Calculated properties

crystal	system	theory	remark	quadrupole coupling C_Q of ¹⁷O [MHz]
amorphous InGaZnO$_{4}$ quenched at 270 K/ps	O atom (bonded to 2 In, 1 Ga and 1 Zn; 2.53 Å from the defect) at an O vacancy holding two H (charge 0; as two H on metals; the missing O was bonded to 2 In and 2 Ga; nearest metals Ga at 1.8 Å, In at 2.1 Å, Ga at 2.4 Å, In at 2.5 Å and In at 3.6 Å)	LAK on r2SCAN geometries	such values missed their lab check; a learned potential made the glass	3.95